DFT results

compound, theory, ΔE vs. initial structure [eV]
"Si: the Si(001) surface with 2 P and 4 H added, structure 15ad6c", PBEsol, -3.93
"HfO2: polar orthorhombic HfO2 with 2 Si added, and 2 Hf and 1 O removed, in charge state +2, structure f61e4d", r2SCAN, -0.85